Simulation summary

With r2SCAN+rVV10, we obtain for AlHgCl4 [P-1] a mean Hg Bader volume of 25.8 Å^3, a mean Al Bader volume of 4.5 Å^3 and a mean Cl Bader volume of 31.9 Å^3.

With r²SCAN, we obtain for ScPdGe [Pnma] a shortest Pd–Ge bond length of 2.51 Å and a shortest Sc–Ge bond length of 2.87 Å.

Calculations on Ni3Fe [P63/mmc] with r²SCAN yield a formation enthalpy of -0.11 eV/atom.

With r²SCAN, we obtain for In3MgY4 [I4/mmm] a D(EF) of 0.53 per eV per atom.

With r2SCAN+U+rVV10, we obtain for C6H20CuNiO16 [P-1] a VBM offset between the two spin channels of 0.33 eV and an energy separation between the spin-up and spin-down conduction band minima of 2.53 eV.

With r2SCAN+rVV10, we obtain for La2Ba2Se5 [Cmce] a mh* (∥ b) of 0.65 mₑ, a hole effective mass along the c axis of 0.68 mₑ and a mh* along a of 9.5 mₑ.

With r²SCAN, we obtain for Nb5Ti [C2/m] an imaginary part of the interband dielectric function at 0.5 eV of 185, an imaginary part of the interband dielectric function at 0.75 eV of 80, an imaginary part of the interband dielectric function at 1 eV of 35, an imaginary part of the interband dielectric function at 1.25 eV of 23, an imaginary part of the interband dielectric function at 1.5 eV of 17 and an imaginary part of the interband dielectric function at 2 eV of 15.

Calculations on Al3Au2La [P6/mmm] with r²SCAN yield an absolute value of the nuclear quadrupole coupling constant of aluminum of 2.81 MHz and a position of the highest-frequency peak in the aluminum NQR spectrum of 0.802 MHz.

With r²SCAN, we obtain for SrCaMgAl [F-43m] a shortest Ca–Mg bond length of 3.41 Å, a shortest Sr–Al bond length of 3.41 Å and a shortest Sr–Mg bond length of 3.41 Å.

With r²SCAN, we obtain for Ca2AgAu4Si3 [P-4m2] a n(Ag 4d) per atom summed over filled states of 9.8, a centroid of the occupied Ag 4d PDOS (EF = 0) of -4.93 eV, a n(Au 5d) per atom summed over filled states of 9.6, a centroid of the occupied Au 5d PDOS (EF = 0) of -5.44 eV, a n(Si 3p) per atom summed over filled states of 3.4 and a centroid of the occupied Si 3p PDOS (EF = 0) of -3.46 eV.

Calculations on Sn2CuY3 [Pnma] with r²SCAN yield an average Bader charge of Y of 1.56 e, an average Bader charge of Cu of -1.08 e and an average Bader charge of Sn of -1.80 e.

With r²SCAN, we obtain for In4Mg4Ca5 [I4/m] a ρλ product along the least favorable axis of 31.7 ×10⁻¹⁶ Ω m² and a spin polarization P of the electric current of 8 %.

With r²SCAN, we obtain for Al3Rh2NiZrHf2 [Amm2] a Drude plasma frequency of 3.45 eV, a square root of the mean-square Fermi velocity of 3.80 ×10⁵ m/s, a ρλ of 18.0 ×10⁻¹⁶ Ω m², a lowest free-carrier plasma energy of 1.98 eV, a Drude plasma energy (maximum over directions) of 5.27 eV and a figure of merit ρλ along the optimal transport axis of 8.10 ×10⁻¹⁶ Ω m².

Calculations on Co2CrTi3 [P4/mmm] with r²SCAN yield a CIELAB lightness L* of 77, a colour parameter a* of -1, a CIE b* of -4 and a chroma (C*ab) of 4.

Calculations on Sn2Hf6P [P-62m] with r²SCAN yield a N_5d(EF) of Hf in states/(eV·Hf atom) of 0.44, a N_5s(EF) of Sn in states/(eV·Sn atom) of 0.004, a N_5p(EF) of Sn in states/(eV·Sn atom) of 0.10 and a N_3p(EF) of P in states/(eV·P atom) of 0.043.

With r²SCAN, we obtain for LaSc3Al8 [R3m] a real part of the dielectric function at 633 nm of -3.5 and an Im(ε) at 633 nm of 32.

With r2SCAN+U+rVV10, we obtain for TiTl2KBr6 [P-1] a magnitude of the Ti spin magnetic moment with spin-orbit coupling of 0.88 Bohr magnetons and a total ms (with SOC) of 1.00 μB per formula unit.

Calculations on PaGaTl2F8 [I-4m2] with r²SCAN yield a shortest Pa–F bond length of 2.22 Å, a shortest Ga–F bond length of 2.75 Å and a shortest Tl–F bond length of 2.79 Å.

Calculations on LuAgSi [P-62m] with r²SCAN yield a G of 65.4 GPa, an E of 162 GPa, a ν of 0.24, a density of 9.12 g/cm^3, a bulk modulus of 102 GPa and a universal anisotropic index of 0.10.

Calculations on LaZnAsN [R3m] with r²SCAN yield a volume of 20.8 Å3/atom.

With r²SCAN, we obtain for CoFe3La2 [R-3m] a logarithmic derivative of the magnetic moment with respect to volume of 0.94 and a bulk modulus of 81.7 GPa.

With r2SCAN+rVV10, we obtain for C22H32N4O4 [P-1] a bandgap pressure coefficient αP of 16.1 meV/GPa, a theoretical derivative of the band gap with respect to ln V of -0.18 eV, a theoretical change in the smallest direct energy gap per unit volumetric strain of -0.33 eV and a bulk modulus of 11.0 GPa.

With r²SCAN, we obtain for Pt3Rh3Ti2 [Pmmm] a n(Ti 3d) per atom summed over filled states of 2.8, a centroid of the occupied Ti 3d PDOS (EF = 0) of -2.76 eV, a n(Rh 4d) per atom summed over filled states of 8.2, a centroid of the occupied Rh 4d PDOS (EF = 0) of -2.90 eV, a n(Pt 5d) per atom summed over filled states of 8.8 and a centroid of the occupied Pt 5d PDOS (EF = 0) of -4.05 eV.

With r²SCAN, we obtain for RuNbTa [P3m1] a ρλ product along the least favorable axis of 15.0 ×10⁻¹⁶ Ω m².